With DFT (r2SCAN), we obtain for Ba4AlNbO8 (P2_1/c, monoclinic) a b-axis hole effective mass of 5.2 m_e and a mh* along a of 15 m_e.

Calculations on Tl2Ni2NpS4 (C2/m, monoclinic) with hybrid DFT (HSE06) yield a calculated VBM–CBM gap of 1.6 eV.

Calculations on CdCoGe2O6 (C2/c) with r2SCAN+U yield a first-neighbor distance r(Ge–O) of 1.72 angstrom, a first-neighbor distance r(Co–O) of 2.09 angstrom and a first-neighbor distance r(Cd–O) of 2.23 angstrom.

Calculations on Ra2NiSb2 (C2/m, monoclinic) with r2SCAN+rVV10 yield a zz component of the Ni electric-field-gradient tensor in its principal axis system of 1.92 ×10²¹ V/m², an EFG asymmetry (Ni) of 0.87, a magnitude of the Ni quadrupole coupling constant of 7.53 MHz and a max. NQR freq. (Ni) of 4.21 MHz.

With r2SCAN+rVV10 shifted to the HSE06 gap, we obtain for AgAsP2Se6 (R-3) a RI (long-wavelength limit) of 3.26, a high-frequency relative permittivity of 10.6, a refractive index at 589 nm of 4.30, an optical anisotropy Δn in the long-wavelength limit of 0.499, an optical birefringence at 589 nm of 0.991 and a photon energy at which the direct absorption coefficient reaches 1 μm⁻¹ of 1.94 eV.

Calculations on LaCeAl2O6 (P4/mmm, tetragonal) with hybrid DFT (HSE06) yield a calculated smallest direct gap of 3.32 eV.

With r2SCAN+rVV10, we obtain for AuSb3S (P2_1/m, monoclinic) a DOS at the Fermi level of 0.16 per eV per atom.

With DFT (r2SCAN), we obtain for Ca2Ru12P7 (P-6) a bare plasma frequency ωpl of 1.68 eV, a Fermi-surface rms average of vF of 1.92 ×10⁵ m/s, a ρ0λ product of 37.1 ×10⁻¹⁶ Ω m², a minimum plasma energy ħω_p of 1.07 eV, a maximum Drude plasma frequency of 2.49 eV and a product of resistivity and electron mean free path along the most favourable axis of 17.6 ×10⁻¹⁶ Ω m².

With r2SCAN+U, we obtain for Ba3MnMo2O9 (C2) an elastic tensor component C44 of 67.5 GPa, an elastic tensor component C55 of 63.7 GPa, an elastic tensor component C66 of 71.2 GPa, an elastic tensor component C15 of 9.1 GPa, an elastic tensor component C25 of -7.1 GPa and an elastic tensor component C35 of 3.1 GPa.

With DFT (r2SCAN), we obtain for Ti4VPd3 (P4/mmm, tetragonal) an elastic tensor component C11 of 190 GPa, an elastic tensor component C12 of 101 GPa, an elastic tensor component C13 of 158 GPa, an elastic tensor component C33 of 172 GPa, an elastic tensor component C44 of 73.8 GPa and an elastic tensor component C66 of 47.4 GPa.

With r2SCAN+rVV10, we obtain for cubic caesium antimonide a rigidity modulus of 5.7 GPa, a Young modulus of 15.1 GPa, a lateral contraction ratio ν of 0.31, a density ρ of 4.61 g/cm³, a bulk modulus B of 13.4 GPa and a universal elastic anisotropy (AU) of 8.5. In experiments on it, the density is 4.4 g/cm³ (cubic).

Calculations on CaCu3Si2 (C2/m, monoclinic) with DFT (r2SCAN) yield an average Ca Bader charge of 1.39 e, an average Cu Bader charge of -0.21 e and an average Si Bader charge of -0.38 e.

With DFT (r2SCAN), we obtain for Sr2AuIn3 (Cm, monoclinic) a compression modulus of 46 GPa.

Calculations on BaAgCuBr5 (C2/c, monoclinic) with r2SCAN+U+rVV10 yield a silver 4d density of states at the Fermi energy per eV per silver atom of 0.46, a barium 5d density of states at the Fermi energy per eV per barium atom of 0.022, a copper 3d density of states at the Fermi energy per eV per copper atom of 0.65 and a bromine 4p density of states at the Fermi energy per eV per bromine atom of 0.33.

Calculations on K3NaPu2O9 (P-3m1, trigonal) with r2SCAN+U yield a per-atom electron population of the occupied K(3p) states of 6.0, a mean energy of the filled potassium 3p states measured from the valence band edge of -11.58 eV, a per-atom electron population of the occupied Pu(6d) states of 1.7, a mean energy of the filled plutonium 6d states measured from the valence band edge of -3.21 eV, a per-atom electron population of the occupied Pu(5f) states of 4.7 and a mean energy of the filled plutonium 5f states measured from the valence band edge of -1.96 eV.

With r2SCAN+U, we obtain for LiPbVCl6 (P312, trigonal) a magnetic moment of 0.0 μB/atom.